## Co₆PdPt (P4/mmm)
DFT-r2SCAN results
magnetization M: 1.5 μ_B/atom